PBE (216 sites) run on NV⁻ in 3C-SiC with side Sn and back Sn at (0, +2, −2)% strain finished: zero-field splitting D = 982.7 MHz, contact coupling a of ¹³C at C1 = 125 MHz, dipolar coupling b of ¹³C at C1 = 17.8 MHz